Computed values

PBEsol ΔSCF on r²SCAN+rVV10 geometries run on α-cristobalite SiO2(101) surface with 4.9 single silanol groups per nm², C atom (in C6H17HfN2O; bonded to 3 H and N; 3.1 Å above the adsorbate-free surface's top heavy atom) of the adsorbed product of the step O-Hf(NEtMe)3* + H2O → O-Hf(NEtMe)2(OH)* + HNEtMe (earlier: Hf(NEtMe)4 binds at O-H and loses NEtMe as HNEtMe), adsorption density 0.61 nm⁻² (remark: not checked against measurements; the product may have lower forms) finished: C 1s binding-energy shift relative to gas-phase Hf(NEtMe)4 (C bonded to 3 H and N), averaged over 4 atoms of this kind = 0.28 eV
rev-vdW-DF2 run on reaction Ni(CH2CHCH2)(Cp)* → Ni(cyclo[CCHCHCHCH])(CH2CHCH2)* + H* on Si-terminated NiSi2(111) precovered with 2.6 N(CH3)2 per nm², supercell area of 1.15 nm² (remark: this method missed its lab check on clean surfaces' barriers) finished: ETS − EIS, with the adsorbed reactant as initial state = 1.14 eV, apparent activation barrier, referenced to the gas-phase reactant = -0.13 eV, ΔΔE_TS (covered − clean, each vs. gas phase) = 0.60 eV
optB88-vdW//rev-vdW-DF2 run on CH3 adsorbate on Rh(211) precovered with ethylcyclopentadienyl at an areal density of 1.7 nm⁻², supercell area of 1.78 nm² (remark: the same calculation in rev-vdW-DF2 missed its lab check on clean surfaces) finished: binding energy to the surface (negative if bound) = -2.32 eV
DD-r²SCAN run on sapphire (alumina), complex of an interstitial H atom and Ca replacing Al, global-minimum configuration found for each charge state (remark: not checked against measurements) finished: relaxation volume ΔV_rel of the +1 charge state, Fermi energy at the valence band edge = 14.3 Å³, defect relaxation volume in charge state +1 at EF = E_CBM = 22.3 Å³
r²SCAN+rVV10 run on Zn0.67Mg0.33O (wurtzite), Sc content 8.33% of cation sites, compensating cation vacancies 4.17% of cation sites, stress-free, Zn26Mg16Sc4O48 SQS supercell, one configuration, monodomain (remark: this method missed its lab check; uncertain, as one strain is very soft; functionals disagree widely) finished: piezoelectric strain constant d33 = 106.9 pm/V
r²SCAN with half a core hole run on amorphous mixed oxide of indium, gallium and zinc in the atomic proportions 3:2:1, O atom (neighbours Ga at 1.83 Å (which has 4 O), Zn at 2.00 Å (5 O), In at 2.38 Å (6 O), In at 2.38 Å (5 O); 2.33 Å from the defect) at an O vacancy (charge +2; the missing O was bonded to 1 In, 1 Ga and 2 Zn; nearest metals Ga at 2.3 Å, Zn at 2.3 Å, Zn at 2.5 Å, In at 2.6 Å and Zn at 3.1 Å), 1 eV smearing, energy calibration from the experimental ZnO peak position (remark: such values missed their lab check; a learned potential made the glass) finished: O K-edge onset energy (σ = 0.25 Mb) = 532.11 eV, center of mass of the O K-edge XAS spectrum between 528 and 548 eV = 538.49 eV, energy of the 1st of 4 peaks in the oxygen K-edge X-ray absorption spectrum = 534.2 eV, O K-edge absorption peak energy (2nd of 4 peaks) = 536.3 eV, energy of the 3rd of 4 absorption maxima at the oxygen K edge = 539.5 eV, energy of the 4th of 4 peaks in the oxygen K-edge X-ray absorption spectrum = 542.9 eV
r²SCAN+rVV10//rev-vdW-DF2 run on surface reaction Ir(CH2CHCH2)3(ads) + H(ads) → Ir(CH2CHCH2)2(ads) + CH3CHCH2(ads) on Ir(211) bearing 5.5 preadsorbed H per nm², supercell area of 1.82 nm² (remark: the same calculation in rev-vdW-DF2 missed its lab check on clean surfaces' barriers; only an estimate, as no saddle converged) finished: activation energy relative to the separately adsorbed reactants = 1.25 eV
HISS run on O vacancy decorated with 2 H atoms near the amorphous SiO2/amorphous InGaZnO4 interface, at a depth of 2.2 Å in amorphous InGaZnO4 from interface 2 (remark: one site in one model; the defect moves or rebonds away from this site; an unsure charge correction; a lower structure may be missing; the passivant doesn't stay bonded at the defect; a nearby site is lower; a lower state of another sort isn't counted; includes a wider rearrangement of the stack; not checked against measurements) finished: passivation reaction energy at the midgap Fermi level of amorphous InGaZnO4, chemical potential set by H2 molecules (negative if exothermic) = -3.88 eV